## Mn₂SiO₅ in Pnnm, V_O⁰ defect, O-rich limit
r2SCAN results
formation enthalpy: 3.61 eV

## Ba₄LaAsS₄ in I4/m, V_S⁰ defect, S-rich limit
r2SCAN+rVV10 results
formation enthalpy: 4.84 eV

## Al₃₂AsP₃₁ in Pm, V_Al⁰ defect, Al-rich limit
r2SCAN results
formation enthalpy: 2.62 eV

## Dy₃ThRu₃ intermetallic in R3m, V_Dy⁰ defect, Dy-rich limit
r2SCAN results
formation enthalpy: 3.30 eV